Computed values

Au5Cu3 (P4/mmm, tetragonal) / HSE06 / N(E) within ~0.2 eV of EF 0.243 states/eV per atom
Ti2NbCN2 (I4/mmm), (001) surface, 12.8 Å film / HSE12 / N(E) within ~0.2 eV of EF 0.240 states/eV per atom
Hf2Au3Cu, thin (110)-oriented layer, about 7 Å thick / HSE06 / N(E) within ~0.2 eV of EF 0.359 states/eV per atom
AuCuIn (100) surface (I4mm, tetragonal), 8.5 Å film / r²SCAN (remark: doubtful) / N(E) within ~0.2 eV of EF 0.367 states/eV per atom
LaCo2Ga5 (010) surface (Immm, orthorhombic), 6.8 Å film / HSE06 / N(E) within ~0.2 eV of EF 0.298 states/eV per atom
Ag2CuAl2 (10-11) surface (R-3m, rhombohedral), 9.9 Å film / PBEsol / N(E) within ~0.2 eV of EF 0.327 states/eV per atom
SrTl3, thin (111)-oriented layer, about 8 Å thick, with Ba for the outermost Sr / PBEsol (remark: doubtful: the k-mesh, or the interpolation on it, may be too coarse) / N(E) within ~0.2 eV of EF 0.717 states/eV per atom
Sc5Bi (010) surface (Cmmm, orthorhombic), 13.9 Å film / r2SCAN+SOC / N(E) within ~0.2 eV of EF 1.969 states/eV per atom
D019 MoCo3 (0001) surface, 8.1 Å film / PBEsol / N(E) within ~0.2 eV of EF 1.077 states/eV per atom / spin polarization P close to the Fermi level -35.30 % / largest local magnetic moment (spin contribution) 0.615 μB
LaFeSi2 (100) surface (Cmcm, orthorhombic), 4.1 Å film / HSE06 / N(E) within ~0.2 eV of EF 0.521 states/eV per atom
Ba2AgO4 (I4/mmm, tetragonal) / PBEsol / N(E) within ~0.2 eV of EF 0.231 states/eV per atom
LaRuCoB2 (100) surface (I-4m2, tetragonal), 11.3 Å film / BEEF-vdW / N(E) within ~0.2 eV of EF 0.545 states/eV per atom
La2Sb (Pnma), (001) surface, 21.0 Å film / PBEsol / N(E) within ~0.2 eV of EF 1.202 states/eV per atom
YNiZn3 (P21/m, monoclinic) / PBEsol / N(E) within ~0.2 eV of EF 0.641 states/eV per atom / shear modulus (VRH average) 28.36 GPa / VRH-averaged elastic modulus E 77.11 GPa / Poisson's ratio (Hill) 0.359 / polycrystalline P-wave velocity 4.301 km s⁻¹ / polycrystalline transverse sound velocity 2.015 km s⁻¹
Sr3Au2Ge2 (001) surface (C2/m, monoclinic), 7.2 Å film / optPBE-vdW / N(E) within ~0.2 eV of EF 0.793 states/eV per atom
SrPd2In (10-10) surface (R-3m, rhombohedral), 8.0 Å film / HSE12s+SOC (remark: doubtful) / N(E) within ~0.2 eV of EF 0.313 states/eV per atom